{"compound": "LiCdZn", "space_group": "P3m1", "method": "DFT-r2SCAN", "ρ [g/cm3]": 6.10, "E_hull (compound itself excluded from the hull) [meV per atom]": 67, "atomisation energy per atom [eV atom⁻¹]": 1.52, "density of states at the Fermi level [per eV per atom]": 0.28}
{"compound": "InMg2La", "space_group": "Fm-3m, #225", "method": "DFT-r2SCAN", "volume per atom [Å³ per atom]": 25.1}
{"compound": "TiLaLiO4", "space_group": "P4/nmm, #129", "method": "DFT-r2SCAN", "total (electronic + ionic) dielectric constant": 24.7}
{"compound": "AlBS4", "space_group": "C2/m, #12", "method": "DFT (LDA)", "attenuation length at a wavelength of 30.4 nm from time-dependent DFT [nm]": 215.0, "attenuation length at a wavelength of 58.4 nm from time-dependent DFT [nm]": 12.8, "TD-DFT reflectivity R at λ = 30.4 nm [%]": 0.40, "TD-DFT reflectivity R at λ = 58.4 nm [%]": 20.5, "attenuation length at λ = 30.4 nm normalized to its value at λ = 58.4 nm": 16.8}
{"compound": "ordered K2Mg0.5Zn0.5O2", "space_group": "I222, #23", "method": "DFT-HSE06", "ΔH_f [eV atom⁻¹]": -1.52}
{"compound": "NbSr2O3N", "space_group": "Immm, #71", "method": "DD-r2SCANH with spin-orbit coupling", "calculated E_g [eV]": 1.49}
{"compound": "Sr2I3Br", "space_group": "P21", "method": "r2SCAN+rVV10", "magnetic moment [Bohr magnetons per atom]": 0.00}
{"compound": "AgSn3P4", "space_group": "Pm-3m", "method": "DFT-PBEsol", "magnetic moment [Bohr magnetons per atom]": 0.00}
{"compound": "Hg2LuNaO4", "space_group": "C2/c, #15", "method": "DFT-r2SCAN", "magnetic moment [Bohr magnetons per atom]": 0.00}
{"compound": "TaLi5S4Br2", "space_group": "Amm2, #38", "method": "DFT-r2SCAN", "volume per atom [Å³ per atom]": 21.3}
{"compound": "Ta3C2S2", "space_group": "R-3m, #166", "method": "DFT-r2SCAN", "ρ [g/cm3]": 9.96, "atomisation energy per atom [eV atom⁻¹]": 7.35, "density of states at the Fermi level [per eV per atom]": 0.39}
{"compound": "ordered Zr0.25Ti0.75C", "space_group": "Pm-3m, #221", "method": "DFT-r2SCAN", "attenuation length at a wavelength of 30.4 nm from time-dependent DFT [nm]": 9.3, "attenuation length at a wavelength of 58.4 nm from time-dependent DFT [nm]": 6.9, "TD-DFT reflectivity R at λ = 30.4 nm [%]": 1.84, "TD-DFT reflectivity R at λ = 58.4 nm [%]": 26.6}
{"compound": "HgPo", "space_group": "Fm-3m", "method": "PBEsol with the coupling to phonons, with spin-orbit coupling", "Sommerfeld coefficient with SOC [mJ/(mol K²)]": 5.81}
{"compound": "SrPtGa3", "space_group": "Cmcm", "method": "DFT-r2SCAN", "r2SCAN resistivity of a square wire of width 8 nm at 300 K [μΩ·cm]": 42.3}
{"compound": "IrThSi", "space_group": "Pnma, #62", "method": "DFT-r2SCAN", "ΔH_f [eV atom⁻¹]": -1.00}
{"compound": "Cu4LiAs", "space_group": "Cmcm, #63", "method": "r2SCAN+rVV10", "magnetic moment [Bohr magnetons per atom]": 0.00}
{"compound": "KLiZnO2", "space_group": "P3m1", "method": "DFT-r2SCAN", "magnetic moment [Bohr magnetons per atom]": 0.00}
{"compound": "Bi2Pt2Ba", "space_group": "I4/mmm, #139", "method": "DFT-PBEsol", "ρ [g/cm3]": 11.69, "density of states at the Fermi level [per eV per atom]": 0.45}
{"compound": "TaO5As", "space_group": "Pnma, #62", "method": "r2SCAN, of the electrons alone, at long wavelengths", "refraction index": 1.943, "birefringence": 0.223}
{"compound": "GaOI", "space_group": "Pca2_1, #29", "method": "vdW-DF3-opt2", "magnetic moment [Bohr magnetons per atom]": 0.00}
{"compound": "Th2Ac2O6Te", "space_group": "I4/mmm, #139", "method": "DD-r2SCANH with spin-orbit coupling", "smallest vertical gap relative to the band gap E_g, both from DD-r2SCANH [eV]": 0.00}
{"compound": "CuLi2BN2", "space_group": "I4/mmm, #139", "method": "DFT-HSE06", "magnetic moment [Bohr magnetons per atom]": 0.00}
{"compound": "HgTaO3", "space_group": "C2/m", "method": "DFT-r2SCAN", "conduction-band effective mass [m₀]": 1.45}
{"compound": "ordered CuTe0.25S0.75", "space_group": "P-3m1, #164", "method": "r2SCAN+rVV10", "volume per atom [Å³ per atom]": 18.5}
{"compound": "Ge3TeI2Br2", "space_group": "Cm, #8", "method": "r2SCAN+rVV10", "calculated lowest direct bandgap [eV]": 0.97}
{"compound": "Rb3BiS4", "space_group": "R3c", "method": "DFT-r2SCAN", "magnetic moment [Bohr magnetons per atom]": 0.00}
{"compound": "Ag4SbSe4Br", "space_group": "I-4, #82", "method": "r2SCAN+rVV10", "magnetic moment [Bohr magnetons per atom]": 0.00}
{"compound": "PdP4S5", "space_group": "Pbca, #61", "method": "r2SCAN+rVV10", "ΔH_f [eV atom⁻¹]": -0.26}
{"compound": "MoThB4", "space_group": "Cmmm, #65", "method": "DFT-r2SCAN", "ΔH_f [eV atom⁻¹]": -0.60}
{"compound": "MgNa2H4", "space_group": "Fd-3m, #227", "method": "DFT-r2SCAN", "volume per atom [Å³ per atom]": 13.3}
{"compound": "Ba2CaNbO5(OH)", "space_group": "Cm", "method": "DFT-r2SCAN", "optical dielectric constant calculated with r2SCAN": 3.92}
{"compound": "distrontium cuprate", "space_group": "Immm, #71", "method": "vdW-DF-cx", "ρ [g/cm3]": 5.55, "E_hull (compound itself excluded from the hull) [meV per atom]": -34}